First-principles data

- BaLaAuSi3 in No. 69: r²SCAN elastic constant C44 46.1 GPa, elastic constant C55 60.3 GPa, elastic constant C66 41.5 GPa
- vanadium antimonide in No. 62: r²SCAN elastic constant C11 143 GPa, elastic constant C12 62.8 GPa, elastic constant C13 66.5 GPa, elastic constant C22 106 GPa, elastic constant C23 46.3 GPa, elastic constant C33 139 GPa
- SrMg5Zn2 in Immm: r²SCAN elastic constant C11 45.5 GPa, elastic constant C12 28.5 GPa, elastic constant C13 32.7 GPa, elastic constant C22 81.3 GPa, elastic constant C23 14.7 GPa, elastic constant C33 69.5 GPa
- SrY2PdO5 in P4/mbm: r²SCAN elastic constant C11 216 GPa, elastic constant C12 115 GPa, elastic constant C13 86.6 GPa, elastic constant C33 289 GPa, elastic constant C44 29.6 GPa, elastic constant C66 86.0 GPa
- La2NiGa in No. 11: r²SCAN elastic constant C44 9.8 GPa, elastic constant C55 18.6 GPa, elastic constant C66 15.3 GPa, elastic constant C15 -3.1 GPa, elastic constant C25 -4.9 GPa, elastic constant C35 -3.2 GPa
- Ba4IrAg2 in No. 12: r²SCAN elastic constant C11 42.0 GPa, elastic constant C12 18.7 GPa, elastic constant C13 15.9 GPa, elastic constant C22 40.1 GPa, elastic constant C23 15.6 GPa, elastic constant C33 23.0 GPa
- TaNiSe5 in No. 63: r2SCAN+rVV10 elastic constant C11 142 GPa, elastic constant C12 12.0 GPa, elastic constant C13 35.9 GPa, elastic constant C22 38.1 GPa, elastic constant C23 19.0 GPa, elastic constant C33 151 GPa
- Ti7Ga3 in No. 12: r²SCAN elastic constant C44 91.2 GPa, elastic constant C55 36.8 GPa, elastic constant C66 78.7 GPa, elastic constant C15 20.7 GPa, elastic constant C25 -0.1 GPa, elastic constant C35 -17.7 GPa